Calculated properties

AuLuGe (P6_3mc), uniaxial strain ε = -2% along [1-100] | DFT (PBEsol) (remark: doubtful) | electron-phonon coupling constant λ 0.193 | conduction-electron mean free path at 300 K 19.08 nm